* trigonal RbBaMoF$_6$ [P$\bar{3}$1c]: r²SCAN+U mean local plus induced spin moment per Mo atom 3 Bohr magnetons
* orthorhombic HfCoSi [Pnma]: r2SCAN mean local plus induced spin moment per Co atom 0.81 Bohr magnetons
* tetragonal EuIr$_2$Si$_2$ [I4/mmm]: r²SCAN+U mean local plus induced spin moment per Eu atom 7.09 Bohr magnetons
* inverse weberite MnGaF$_5$·2H$_2$O: r²SCAN+U mean local plus induced spin moment per Mn atom 5 Bohr magnetons
* monoclinic PbFe$_2$V$_2$O$_8$F$_2$ [C2/m]: r²SCAN+U mean local plus induced spin moment per Fe atom 5 Bohr magnetons
* triclinic CrPSe$_4$ [P$\bar{1}$]: r²SCAN+rVV10 mean local plus induced spin moment per Cr atom 3 Bohr magnetons
* monoclinic Ag$_3$MoI$_2$Cl$_6$ [C2/m]: r2SCAN mean local plus induced spin moment per Mo atom 1 Bohr magnetons
* trigonal CdMnSe$_2$ [P3m1]: r2SCAN mean local plus induced spin moment per Mn atom 4.9 Bohr magnetons
* monoclinic PbGdF$_5$ [C2/c]: r2SCAN mean local plus induced spin moment per Gd atom 7 Bohr magnetons
* Ca2Fe2As2N [C2/m]: r2SCAN mean local plus induced spin moment per Fe atom 3.33 Bohr magnetons
* tetragonal ScZr$_2$Al$_2$ [P4/mbm]: r2SCAN mean local plus induced spin moment per Sc atom 0.27 Bohr magnetons, mean local plus induced spin moment per Zr atom 0.10 Bohr magnetons
* orthorhombic FrNiInF$_6$ [Imma]: r²SCAN+U mean local plus induced spin moment per Ni atom 2 Bohr magnetons
* alpha-FeC$_2$O$_4$·2H$_2$O: r²SCAN+U+rVV10 mean local plus induced spin moment per Fe atom 4 Bohr magnetons
* monoclinic SrCrF$_5$ [P2$_1$/c]: r²SCAN+U mean local plus induced spin moment per Cr atom 3 Bohr magnetons
* tetragonal Ba$_2$MnNbO$_6$ [I4/mmm]: r²SCAN+U (remark: Some of its fitted couplings may be false, so none of these values can be relied on) mean local plus induced spin moment per Mn atom 4 Bohr magnetons
* tetragonal HfFeGa$_5$ [P4/mmm]: r2SCAN mean local plus induced spin moment per Fe atom 1.39 Bohr magnetons
* tetragonal CoB [I4$_1$/amd]: r2SCAN mean local plus induced spin moment per Co atom 0.31 Bohr magnetons
* triclinic InCrF$_3$ [P$\bar{1}$]: r²SCAN+U+rVV10 mean local plus induced spin moment per Cr atom 4 Bohr magnetons
* C16H12Cl2CoN8 [P-1]: r²SCAN+rVV10 mean local plus induced spin moment per Co atom 3 Bohr magnetons
* rhombohedral K$_3$Na$_3$MnI$_8$ [R$\bar{3}$m]: r²SCAN+U+rVV10 mean local plus induced spin moment per Mn atom 5 Bohr magnetons
* triclinic Li$_2$CuP$_4$O$_{12}$ [P$\bar{1}$]: r²SCAN+U mean local plus induced spin moment per Cu atom 1 Bohr magnetons
* Ir2VGa [I4/mmm]: r2SCAN mean local plus induced spin moment per V atom 0.93 Bohr magnetons
* Rb2TlNiF6 [R-3]: r²SCAN+U mean local plus induced spin moment per Ni atom 2 Bohr magnetons
* tetragonal CrCo$_2$Zn$_2$ [I4/mmm]: r2SCAN mean local plus induced spin moment per Cr atom 1.37 Bohr magnetons, mean local plus induced spin moment per Co atom 1.14 Bohr magnetons
* Y2Co2In2C [C2/m]: r2SCAN (remark: With all its spins parallel, the crystal lies 43 meV per spin above this order in r2SCAN, which is far less than in the model. So its spins don't follow the model, and none of these values can be relied on) mean local plus induced spin moment per Co atom 0.99 Bohr magnetons
* trigonal CsGdCr$_2$O$_8$ [P$\bar{3}$m1]: r2SCAN mean local plus induced spin moment per Gd atom 7 Bohr magnetons
* cubic MgZrMn$_4$ [F$\bar{4}$3m]: r2SCAN mean local plus induced spin moment per Mn atom 2.98 Bohr magnetons
* trigonal YCu$_3$(OH)$_6$Cl$_3$ [P$\bar{3}$m1]: r²SCAN+U mean local plus induced spin moment per Cu atom 1 Bohr magnetons
* hexagonal MgFeAl$_9$ [P6$_3$/mmc]: r2SCAN (remark: With all its spins parallel, the crystal lies 6.2 meV per spin above this order in r2SCAN, which is far less than in the model. So its spins don't follow the model, and none of these values can be relied on) mean local plus induced spin moment per Fe atom 0.45 Bohr magnetons
* tetragonal ZnOs$_2$O$_6$ [P4$_2$/mnm]: r2SCAN (remark: With all its spins parallel, the crystal lies 93 meV per spin above this order in r2SCAN, which is far less than in the model. So its spins don't follow the model, and none of these values can be relied on) mean local plus induced spin moment per Os atom 1.99 Bohr magnetons
* CoNiP [F-43m]: r2SCAN (remark: With all its spins parallel, the crystal lies 20 meV per spin above this order in r2SCAN, which is far less than in the model. So its spins don't follow the model, and none of these values can be relied on) mean local plus induced spin moment per Co atom 0.78 Bohr magnetons
* monoclinic Ca$_2$GaMoO$_6$ [P2$_1$/c]: r²SCAN+U mean local plus induced spin moment per Mo atom 1 Bohr magnetons